Simulation summary

harmonic transition-state theory on optB88-vdW//rev-vdW-DF2 run on the reaction Ru(PhEt)* + O* → Ru(cyclo[C(CH2CH2)CHCHCHCHCH])* + OH* on Ru(10-15), PhEt: ethylbenzene (remark: the same calculation in rev-vdW-DF2 missed its lab check on barriers; an adsorbate's ring lies on the surface, and has nearly left its metal) finished: common logarithm of the rate constant of the forward reaction in s⁻¹ per site, at 200 °C and unit coverages = -6.3, common logarithm of the rate constant of the forward reaction in s⁻¹ per site, at 300 °C and unit coverages = -3.1, common logarithm of the rate constant of the forward reaction in s⁻¹ per site, at 400 °C and unit coverages = -0.8
harmonic transition-state theory on r²SCAN+rVV10//rev-vdW-DF2 run on reaction of adsorbed hfac with adsorbed CH₃OH to give adsorbed Hhfac and adsorbed CH₃O on Rh(100), Hhfac: hexafluoroacetylacetone (enol), hfac: hexafluoroacetylacetonate (remark: the same calculation in rev-vdW-DF2 missed its lab check on barriers; a lower minimum lies just before the saddle) finished: common logarithm of the rate constant of the forward reaction in s⁻¹ per site, at 200 °C and unit coverages = 13.0, common logarithm of the rate constant of the forward reaction in s⁻¹ per site, at 300 °C and unit coverages = 13.1, common logarithm of the rate constant of the forward reaction in s⁻¹ per site, at 400 °C and unit coverages = 12.8